Simulation summary

tetragonal Ta8N (tantalum nitride) (No. 136); r2SCAN; average volume per atom: 16.6 Å3/atom